compound  symmetry  functional  density [g/cm³]  mean distance to the nearest neighbour [Å]  lattice constant a [Å]  mean distance from Ba to its 12 nearest neighbours [Å]  mean distance from Sr to its 12 nearest neighbours [Å]
BaSrSnBiO6  F-43m  r2SCAN  7.097  2.254  8.467  2.994  2.994